compound & method & d(Ga-O) to the leaving ligand in the reactant [Å] & Wiberg-Mayer bond order to the leaving group (total) & relaxed force constant of the cleaved bond, before cleavage [N/m] & QTAIM charge of the leaving ligand in the reactant [e] & vertical electronic dissociation energy (unrelaxed fragments) [kJ/mol] \\
\hline
gas-phase reaction GaCl(OiPr)2 → GaCl(OiPr) + OiPr & PBE0-D3(BJ) & 1.763 & 0.84 & 381 & -0.61 & 369 \\
gas-phase reaction Ga(NMe2)(OH)2 → Ga(NMe2)(OH) + OH & PBE0-D3(BJ) & 1.777 & 0.84 & 370 & -0.65 & 428 \\